PuSn in Fm-3m by r²SCAN (remark: not the ground state; doubtful; without LO-TO splitting) → top zone-centre optical mode 125 cm-1
BiSbO₂Se in Cmmm by MACE-MPA-0 (machine-learned potential) → cell volume per atom 18.2 Å³/atom
RbPbRhF6 in F-43m, at 2 GPa by LDA → directionally averaged hole effective mass (harmonic mean) 4.410 m_0
YAuO₂ in P6₃/mmc, -3% uniaxial strain along [11-20] by AM05 → calculated minimum direct energy gap 2.708 eV
Pb₃In₂O₅Se in P4/mmm by LDA → cell volume per atom 16.8 Å³/atom
LaY2RhPd2In3 in Amm2 by r²SCAN → DOS within ~0.2 eV of EF 0.694 states/eV per atom
Ti₆CoPt in I4/mmm by LDA → calculated Eg 0.00 eV
Al₂Si₂P₃Br₃, freestanding sheet by WC (remark: doubtful) → E_vac − E_CBM 3.71 eV
CaFeNiSi₂ in I4̄m2, -2% biaxial strain in the (001) plane by MACE-MPA-0 (machine-learned potential) → E_strained − E_unstrained 6.714 meV/atom, average in-plane stress (σxx + σyy)/2 (tensile > 0) -3.528 GPa
ZnYAlSeTe3 in P1 by HSE06 → calculated minimum direct energy gap 2.188 eV
HfTaCr₂C₄ in R3̄m by HLE17 → calculated Eg 0.00 eV
Y₃O₄At in P4/mmm by LC-ωPBE → median optical excitation energy 14.47 eV
Yb₂H₃Br in P3̄m1 by PBEsol → E_f -1.15 eV/atom
Ir₈Fe in I4/mmm by PBEsol → elastic stiffness constant C13 236.8 GPa, elastic stiffness constant C33 589.0 GPa, elastic stiffness constant C44 268.3 GPa, largest local spin magnetic moment μ_spin 2.059 μB, polycrystalline Poisson's ratio ν (Hill average) 0.236, polycrystalline longitudinal sound velocity 5.541 km s⁻¹
V3Se4 in P-1, +1.5% uniaxial strain along [100] by PBEsol+DMFT → maximum PM-phase persistent d-shell moment 2.187 μB, instantaneous d-shell moment (maximum over sites) 2.598 μB
Ir₂Co₈NiPt in C2 by r²SCAN → DOS within ~0.4 eV of EF 0.931 states/eV per atom, spin polarization near the Fermi level -58.45 %, largest local spin magnetic moment μ_spin 1.961 μB